Calculated properties

With r²SCAN+rVV10 with HSE06 band edges, we obtain for a vertical Mo0.75W0.25Te2/WSTe heterostructure of monolayers a ΔE_c (Mo0.75W0.25Te2 relative to WSTe) of -0.661 eV.
Calculations on a vertical SiH/MoTeS heterostructure of monolayers with r²SCAN+rVV10 with HSE06 band edges yield a ΔE_c (SiH relative to MoTeS) of 2.11 eV.
With r²SCAN+rVV10 with HSE06 band edges, we obtain for a vertical MgBr2/ZrNCl heterostructure of monolayers a ΔE_c (MgBr2 relative to ZrNCl) of 2.40 eV.
With r²SCAN+rVV10 with HSE06 band edges, we obtain for Mo0.25W0.75Se2 on PtTeSe a ΔE_c (Mo0.25W0.75Se2 relative to PtTeSe) of 0.868 eV.